DFT results

- FeBa$_{2}$S$_{3}$ (Pnma, no. 62): r2SCAN+rVV10 mean Bader charge (Ba) 1.46 e, mean Bader charge (Fe) 0.97 e, mean Bader charge (S) -1.30 e
- IrCo (C2/m, no. 12): r²SCAN mean Bader charge (Co) 0.43 e, mean Bader charge (Ir) -0.43 e
- HfTiIn2 (P4/mmm): r²SCAN mean Bader charge (Hf) 0.76 e, mean Bader charge (Ti) 0.89 e, mean Bader charge (In) -0.83 e
- Pt$_{3}$RhSr$_{2}$ (R-3m, no. 166): r²SCAN mean Bader charge (Sr) 1.36 e, mean Bader charge (Rh) -0.46 e, mean Bader charge (Pt) -0.75 e
- CaRuAl4 (Pmma): r²SCAN mean Bader charge (Ca) 1.33 e, mean Bader charge (Ru) -4.80 e, mean Bader charge (Al) 0.87 e
- Rh$_{5}$Ru (Cmmm, no. 65): r²SCAN mean Bader charge (Ru) 0.24 e, mean Bader charge (Rh) -0.05 e
- Ag$_{5}$Pt$_{2}$La$_{4}$ (P2/m, no. 10): r²SCAN mean Bader charge (La) 1.50 e, mean Bader charge (Pt) -1.40 e, mean Bader charge (Ag) -0.64 e
- Cd$_{7}$Na$_{6}$S$_{10}$ (Cm, no. 8): r²SCAN mean Bader charge (Na) 0.86 e, mean Bader charge (Cd) 0.89 e, mean Bader charge (S) -1.14 e
- Cu$_{2}$MgCa (R-3m, no. 166): r²SCAN mean Bader charge (Ca) 1.36 e, mean Bader charge (Mg) 1.41 e, mean Bader charge (Cu) -1.38 e
- La2Ni4PdAs3 (P-4m2): r²SCAN mean Bader charge (La) 1.57 e, mean Bader charge (Ni) -0.12 e, mean Bader charge (Pd) -0.52 e, mean Bader charge (As) -0.71 e
- C$_{21}$H$_{44}$LiN$_{3}$Si$_{2}$ (P1, no. 1): r2SCAN+rVV10 mean Bader charge (Li) 0.89 e, mean Bader charge (Si) 3.02 e, mean Bader charge (C) -0.11 e, mean Bader charge (N) -1.54 e, mean Bader charge (H) 0.00 e
- Pd$_{2}$BaS$_{3}$ (P4$_{1}$2$_{1}$2, no. 92): r²SCAN mean Bader charge (Ba) 1.53 e, mean Bader charge (Pd) 0.31 e, mean Bader charge (S) -0.71 e